Calculations on tetragonal ZnICl (space group P42/nmc, #137) with rev-vdW-DF2 yield a ΔE_f of -0.91 eV atom⁻¹.
Calculations on trigonal LaCuAsI (space group P-3m1, #164) with r²SCAN yield an electronic part of the relative permittivity (ε_el) of 8.55, a lowest optical phonon frequency at Γ of -16 cm-1 and a highest optical phonon frequency for q → 0 including the nonanalytic term of 210 cm-1.
Calculations on Ba2AuTl (space group P4/mmm) with r²SCAN yield a volume per atom of 35.1 Å^3/atom.
Calculations on orthorhombic strontium iodide (space group Pnma, #62) with r2SCAN+rVV10 yield a static relative permittivity of 6.5.
Calculations on monoclinic Li12ScF15 (space group C2/m, #12) with r²SCAN yield a shear elastic modulus of 49 GPa and an E of 120 GPa.
Calculations on tetragonal InAlCl4 (space group I41/a, #88) with HSE06+D3 yield a net spin moment of 0.00 μ_B/atom.
With r²SCAN, we obtain for tetragonal Tl2FeIF4 (space group P4/mmm, #123) a m*_DOS,e of 23.45 m_0, a smallest principal value of the conduction-band effective mass tensor of 36.3 m_0, a vertical energy gap from the conduction band edge to the next band up of 0.21 eV, a hole density-of-states effective mass of 3.07 m_0, a smallest principal effective mass of holes of 0.41 m_0 and a vertical energy spacing from the valence band edge to the next band below of 0.00 eV.
Calculations on YbMg2Sb2 (space group P-3m1) with r2SCAN+rVV10 yield a net spin moment of 0.00 μ_B/atom.
With r2SCAN with spin-orbit coupling, we obtain for orthorhombic InSnSeBr (space group Pmn21, #31) a r2SCAN+SOC band gap of 0.97 eV.
Calculations on rhombohedral Sm2CoAlO6 (space group R-3, #148) with r2SCAN+U yield a ΔE_f of -3.12 eV atom⁻¹.
Calculations on Rb2Tl2I5Br3 (space group P4mm) with r²SCAN yield a net spin moment of 0.00 μ_B/atom.
With r²SCAN, we obtain for ReAlSi (space group Imm2) an electron effective mass m* of 0.56 m_0.
With r²SCAN, we obtain for monoclinic K7AuC58 (space group P2/m, #10) (wavelength: 633, thickness: 10) a polarization contrast in reflectance at 633 nm of 49 points and a CIELAB a* − b* of 26.
With r2SCAN+D4, we obtain for tetragonal LiLaOI2 (space group P4/nmm, #129) (temperature: 300) a fractional four-phonon contribution to the inverse lifetime of heat-carrying phonons at 300 K from Boltzmann transport theory at the r2SCAN level of 13 % and a mean free path above which phonons carry half of the heat at 300 K (Boltzmann transport, r²SCAN) of 13.5 nm.
With r2SCAN+rVV10, we obtain for orthorhombic ScCuSi (space group Pnma, #62) a volume per atom of 15.4 Å^3/atom.
With r²SCAN, we obtain for cubic PtBe4Al (space group F-43m, #216) a theoretical density of 7.24 g/cm³, an energy above the convex hull of competing phases of 14 meV atom⁻¹, a cohesion energy of 4.55 eV atom⁻¹ and a DOS at E_F of 0.17 per eV per atom.
Calculations on zinc-blende GeC (space group F-43m) with HSE06 yield a computed electronic band gap of 2.39 eV.
With r2SCAN with independent particles and HSE06's gap, we obtain for TiOBr2 (space group Imm2) (gap: HSE06, wavelength: 589, thickness: 500) a variation of the optical absorption onset with polarisation of 0.55 eV, a linear absorption coefficient at a wavelength of 589 nm of 0.00 per μm, a theoretical maximum solar cell efficiency for a film 500 nm thick of 4.9 %, an IPA optical dielectric constant of 4.73 and an Abbe value of 10.7.
With r²SCAN, we obtain for triclinic La2Zr3O9 (space group P-1, #2) a ΔE_f of -3.76 eV atom⁻¹.
Calculations on Fe3Ni2B4 (space group Immm) with r²SCAN yield a site magnetic moment (max.) of 2.47 μ_B, a net magnetization of 0.00 T, an absolute spin polarisation at the Fermi level of 0.0 % and an energy change from FM to the most stable non-FM ordering of -18 meV per magnetic atom.
With PBEsol, we obtain for Li2Mg2In (space group R3m) a ΔE_f of -0.17 eV atom⁻¹.
With r2SCAN+rVV10, we obtain for orthorhombic strontium hydride a theoretical density of 3.39 g/cm³, an energy above the convex hull of competing phases of -594 meV atom⁻¹ and a cohesion energy of 2.89 eV atom⁻¹. Experimentally, SrH2 (Pnma) has a density of 3.27 g/cm³ (distorted PbCl2 type) and a cohesive energy of 2.69 eV per atom.
Calculations on Hg2Tl (space group P6222) with r²SCAN yield a net spin moment of 0.00 μ_B/atom.
Calculations on 3R-Nb2CS2 with r2SCAN, for the best-conducting or the mean polarisation yield a lowest plasmon energy for the most conductive or the average polarisation of 22.18 eV.